DFT results

crystal	system	theory	remark	result
the reaction SiI3OC(CH3)(CHC(CH3)(O))* → SiI2OC(CH3)(CHC(CH3)(O))* + I* on Si-terminated NiSi2(111)	-	harmonic transition-state theory on r2SCAN+rVV10//rev-vdW-DF2	the same calculation in rev-vdW-DF2 missed its lab check on barriers	log10 of the backward rate constant in s⁻¹ (300 °C, per site at unit coverages) -3.8; log10 of the reaction probability per collision from the gas (300 °C) 0.0
the reaction Ru(CH3C(O)CHC(CH2)O)(acac)(CO)2* → Ru(acac)(CO)2* + CH3C(O)CHC(CH2)O* on Ru(0001) precovered with 15.7 Si per nm²	1.59 nm² cell, acac: acetylacetonate	harmonic transition-state theory on r2SCAN+rVV10//rev-vdW-DF2	the same calculation in rev-vdW-DF2 missed its lab check on clean surfaces' barriers; the search may have missed a lower arrangement of the layer; the barrier may be far too high, as the top wasn't joined to the reactant; no saddle, as the path falls straight to the products; further bonds break past the saddle	log10 of the backward rate constant in s⁻¹ (300 °C, per site at unit coverages) -10.2
*CH3OH + *O → *CH3O + *OH on Mo(321)	-	harmonic transition-state theory on optB88-vdW//rev-vdW-DF2	the same calculation in rev-vdW-DF2 missed its lab check on barriers; no saddle was found on the path	log10 of the backward rate constant in s⁻¹ (300 °C, per site at unit coverages) 4.1
SiH2Br2* → SiHBr2* + H* on the Si-terminated NbSi2(10-12) surface	-	harmonic transition-state theory on r2SCAN+rVV10//rev-vdW-DF2	the same calculation in rev-vdW-DF2 missed its lab check on barriers; it probably has a faster way to split	log10 of the backward rate constant in s⁻¹ (300 °C, per site at unit coverages) 9.3; log10 of the reaction probability per collision from the gas (300 °C) 0.0
loss of one H atom from adsorbed CH3CH2CH3 to the Al/Ir-terminated IrAl(110) surface, leaving CH3CH2CH2* and H*	-	harmonic transition-state theory on RPBE//rev-vdW-DF2	-	log10 of the backward rate constant in s⁻¹ (300 °C, per site at unit coverages) 7.9; log10 of the reaction probability per collision from the gas (300 °C) -11.4
Si2H6* → SiH3SiH2* + H* on the Si-terminated TaSi2(10-12) surface	-	harmonic transition-state theory on optB88-vdW//rev-vdW-DF2	the same calculation in rev-vdW-DF2 missed its lab check on barriers; it probably has a faster way to split; the saddle is mainly another motion than the bond's breaking; further bonds break past the saddle	log10 of the backward rate constant in s⁻¹ (300 °C, per site at unit coverages) 9.4; log10 of the reaction probability per collision from the gas (300 °C) 0.0
the reaction Ni(tmeda)* + O* → Ni(CH3N(CH3)CH2CHN(CH3)CH3)* + OH* on Ni(111)	tmeda: tetramethylethylenediamine	harmonic transition-state theory on optB88-vdW//rev-vdW-DF2	the same calculation in rev-vdW-DF2 missed its lab check on barriers	log10 of the backward rate constant in s⁻¹ (300 °C, per site at unit coverages) 3.2
decomposition of adsorbed SiH2F2 to adsorbed SiH2F and adsorbed F on the silicon-terminated (10-11) face of hexagonal MoSi2	-	harmonic transition-state theory on RPBE//rev-vdW-DF2	the surface itself rearranges; a pose with a barely broken bond is lower	log10 of the backward rate constant in s⁻¹ (300 °C, per site at unit coverages) 4.6
the reaction O3* → O2* + O* on Ir(111) precovered with 1.2 (MeCp) per nm²	1.61 nm² cell	harmonic transition-state theory on rev-vdW-DF2	this method missed its lab check on clean surfaces' barriers; no saddle, as the path falls straight to the products	log10 of the backward rate constant in s⁻¹ (300 °C, per site at unit coverages) -5.2; log10 of the reaction probability per collision from the gas (300 °C, if the layer doesn't block it) 0.0
the reaction Zn(C2H5)2F* → Zn(C2H5)F* + C2H5* on Rh(111)	-	harmonic transition-state theory on rev-vdW-DF2	this method missed its lab check on barriers; no saddle, as the path falls straight to the products; a reactant or product has no intact minimum; further bonds break past the saddle	log10 of the backward rate constant in s⁻¹ (300 °C, per site at unit coverages) 7.0
Mo(NH)Cl4* → Mo(NH)Cl3* + Cl* on the Mo/N-terminated β-Mo2N(001) surface	-	harmonic transition-state theory on r2SCAN+rVV10//rev-vdW-DF2	the same calculation in rev-vdW-DF2 missed its lab check on barriers; the program warned about an electronic state	log10 of the backward rate constant in s⁻¹ (300 °C, per site at unit coverages) 3.9
SiF3N(CH3)2* → N(CH3)2* + SiF3* on Ni/Si-terminated NiSi(111)	-	harmonic transition-state theory on RPBE//rev-vdW-DF2	-	log10 of the backward rate constant in s⁻¹ (300 °C, per site at unit coverages) -1.3; log10 of the reaction probability per collision from the gas (300 °C) -12.6